DFT results

Formula & Symmetry & System & Method & Remark & Result \\
\hline
MgY2Ni4Si3 & P-4m2 & +0.5% biaxial strain in the (110) plane & SevenNet-l3i5 (machine-learned potential) & - & E_strain 0.410 meV per atom; half-trace of the in-plane stress tensor (compression negative) 0.855 GPa \\
TiCu4 & I4/m & +1.5% biaxial strain in the (001) plane & PET-OMat-S (machine-learned potential) & - & E_strain 1.596 meV per atom; half-trace of the in-plane stress tensor (compression negative) 1.283 GPa \\
rhombohedral In4NAs2Sb & R3m, #160 & uniaxial [0001] strain of -3% & PET-OMat-S (machine-learned potential) & - & E_strain 6.596 meV per atom; uniaxial stress (+ tensile, − compressive) -2.525 GPa \\
tetragonal Rh5NiMo4Mg2 & I4/mmm, #139 & (001)-plane biaxial strain: -2% & PET-OMat-S (machine-learned potential) & - & E_strain 10.86 meV per atom; half-trace of the in-plane stress tensor (compression negative) -6.028 GPa \\
MnFeNi4Ga2 & P4/mmm & +3% uniaxial strain along [001], other dimensions held & PBEsol & doubtful & E_strain 7.114 meV per atom \\
tetragonal Ag3CoSc4 & P4/mmm, #123 & uniaxial [001] strain of +1.2% & PBEsol & - & E_strain 0.281 meV per atom; uniaxial stress (+ tensile, − compressive) 0.580 GPa \\
Ba2SrCu3As3 & R32 & +1% uniaxial strain along [11-20], other dimensions held & PET-OMat-S (machine-learned potential) & - & E_strain 0.879 meV per atom; uniaxial stress (+ tensile, − compressive) 1.109 GPa \\
tetragonal ZrHf3O8 & P-4m2, #115 & (001)-plane biaxial strain: -1% & SevenNet-l3i5 (machine-learned potential) & - & E_strain 3.925 meV per atom; half-trace of the in-plane stress tensor (compression negative) -5.555 GPa \\
tetragonal Hf2Ge & I4/mcm, #140 & uniaxial [110] strain of -1.5% & r2SCAN & - & E_strain 3.088 meV per atom; uniaxial stress (+ tensile, − compressive) -3.465 GPa \\
hexagonal PdRhAs & P-62m, #189 & uniaxial [0001] strain of -1% & PET-OMAD-S (machine-learned potential) & - & E_strain 0.456 meV per atom; uniaxial stress (+ tensile, − compressive) -0.986 GPa \\
RuIr3O8 & Immm & -3% biaxial strain in the (100) plane & PET-MAD-S 1.6 (machine-learned potential) & - & E_strain 27.89 meV per atom; half-trace of the in-plane stress tensor (compression negative) -15.08 GPa \\
tetragonal Ir3Si & I4/mcm, #140 & (110)-plane biaxial strain: -3% & PET-MAD-S 1.6 (machine-learned potential) & - & E_strain 43.30 meV per atom; half-trace of the in-plane stress tensor (compression negative) -17.34 GPa \\
cubic PtW3 & Pm-3n, #223 & (001) biaxial strain, ε∥ = +2%, ε⊥ = 0 & EAM (force field) & - & E_strain 27.90 meV per atom; half-trace of the in-plane stress tensor (compression negative) 13.20 GPa \\
AlAsSSe3 & P1 & +1.6% uniaxial strain along [010], other dimensions held & PET-MAD-S 1.6 (machine-learned potential) & - & E_strain 0.733 meV per atom; uniaxial stress (+ tensile, − compressive) 0.529 GPa \\
scheelite-type barium molybdate(VI) & - & (001)-plane biaxial strain: -3% & PBEsol & - & E_strain 10.89 meV per atom; half-trace of the in-plane stress tensor (compression negative) -3.551 GPa \\
orthorhombic SnZnSCl2 & Cmcm, #63 & uniaxial [001] strain of -1.6% & r²SCAN+rVV10 & - & E_strain 0.858 meV per atom; uniaxial stress (+ tensile, − compressive) -0.641 GPa \\
K4Li2AlGaP4 & I222 & -0.75% biaxial strain in the (001) plane & PBEsol & - & E_strain 0.568 meV per atom; half-trace of the in-plane stress tensor (compression negative) -0.497 GPa \\
monoclinic Ga3In2P4As & Cm, #8 & +2% [100] uniaxial strain, lateral dimensions fixed & GFN1-xTB (tight binding) & - & E_strain 3.609 meV per atom; uniaxial stress (+ tensile, − compressive) 2.396 GPa \\
tetragonal Fe2CuInS4 & I-42m, #121 & (001)-plane biaxial strain: +0.75% & SevenNet-0 (machine-learned potential) & - & E_strain 0.388 meV per atom; half-trace of the in-plane stress tensor (compression negative) 0.398 GPa \\
cubic potassium antimony hexafluoride (KSbF6) & Fm-3m, #225 & uniaxial [001] strain of +1.5% & LDA & - & E_strain 0.229 meV per atom; uniaxial stress (+ tensile, − compressive) 0.790 GPa \\
monoclinic ZnMgSSe & Pm, #6 & (001)-plane biaxial strain: -1.6% & PBEsol & - & E_strain 3.998 meV per atom; half-trace of the in-plane stress tensor (compression negative) -1.710 GPa \\
rhombohedral HgCd7S7Se & R3m, #160 & uniaxial [0001] strain of +1% & PBEsol & - & E_strain 0.449 meV per atom; uniaxial stress (+ tensile, − compressive) 0.677 GPa \\
tetragonal Al4Cr3 & I4/mmm, #139 & (001) biaxial strain, ε∥ = -2.4%, ε⊥ = 0 & PBEsol & - & E_strain 18.46 meV per atom; half-trace of the in-plane stress tensor (compression negative) -9.675 GPa \\
27H-carborundum & P3m1, #156 & (0001)-plane biaxial strain: -0.5% & MACE-MPA-0 (machine-learned potential) & - & E_strain 0.949 meV per atom; half-trace of the in-plane stress tensor (compression negative) -2.898 GPa \\
InAl2GaSb3As & Pm & -1% biaxial strain in the (001) plane & r2SCAN & - & E_strain 2.076 meV per atom; half-trace of the in-plane stress tensor (compression negative) -1.149 GPa \\
monoclinic Pd2Rh7Ni & C2, #5 & (001)-plane biaxial strain: +1.6% & PET-OMat-S (machine-learned potential) & - & E_strain 9.217 meV per atom; half-trace of the in-plane stress tensor (compression negative) 6.338 GPa \\
monoclinic SnTi2Ca2O8 & C2/m, #12 & uniaxial [001] strain of +1.5% & rigid-ion Morse (force field) & - & E_strain 1.943 meV per atom; uniaxial stress (+ tensile, − compressive) 3.121 GPa \\
Cu3Sn & P63/mmc & +2.4% biaxial strain in the (11-20) plane, other dimensions held & PBEsol & - & E_strain 12.53 meV per atom; half-trace of the in-plane stress tensor (compression negative) 5.865 GPa \\
trigonal HgMg5S4Se2 & P3m1, #156 & (11-20)-plane biaxial strain: -4.5% & MACE-MPA-0 (machine-learned potential) & - & E_strain 19.27 meV per atom; half-trace of the in-plane stress tensor (compression negative) -2.480 GPa \\
orthorhombic WNb & Amm2, #38 & uniaxial [001] strain of +0.8% & MACE-MPA-0 (machine-learned potential) & - & E_strain 0.628 meV per atom; uniaxial stress (+ tensile, − compressive) 1.489 GPa \\
tetragonal MnNb2Zr & P4/mmm, #123 & uniaxial [110] strain of +4.5% & SevenNet-l3i5 (machine-learned potential) & - & E_strain 7.924 meV per atom; uniaxial stress (+ tensile, − compressive) 3.201 GPa \\
FeCu2 & P21/m & +3% shear strain between [100] and [010] & EAM (force field) & not the ground state & E_strain 2.152 meV per atom; shearing stress 1.935 GPa \\